Task: estimate the r2SCAN result for Mn8CoGa (Pmn21).
Answer: volume per atom 14.1 A^3/atom

Task: estimate the HSE06 result for K7As3 (Amm2).
Answer: net magnetization 0.00 Bohr magnetons per atom

Task: estimate the r2SCAN result for trigonal Ag2TeI6 (#162).
Answer: net magnetization 0.00 Bohr magnetons per atom

Task: estimate the r²SCAN+U result for cubic FeAuF6 (#225).
Answer: formation enthalpy -1.79 eV atom⁻¹

Q: What does r2SCAN give for tetragonal BeP2O6 (beryllium metaphosphate) (#122)?
A: The net magnetization is 0.00 Bohr magnetons per atom.

Q: What does r2SCAN give for orthorhombic K2AuP (#63)?
A: The formation enthalpy is -0.60 eV atom⁻¹.

Q: What does r2SCAN give for Pt2CuCd (P4/mmm)?
A: The formation enthalpy is -0.28 eV atom⁻¹.

Q: What does DD-r²SCANH with spin-orbit coupling give for MgTe2O5 (Pbcn)?
A: The lowest direct band-to-band transition energy minus band gap in DD-r2SCANH is 0.00 eV.

Q: What does r²SCAN+rVV10 give for orthorhombic Li2BiO2I (#38)?
A: The formation enthalpy is -1.53 eV atom⁻¹.

Task: estimate the r²SCAN+rVV10 result for ZnGa2Te4 (I-42m).
Answer: net magnetization 0.00 Bohr magnetons per atom

Task: estimate the HSE06 result for orthorhombic LiInGeO4 (#74).
Answer: calculated energy band gap 4.13 eV

Task: estimate the r2SCAN result for orthorhombic CaLu2HfO6 (#26) (no spin).
Answer: ρ_calc 9.38 g/cc and cohesive energy per atom 7.02 eV atom⁻¹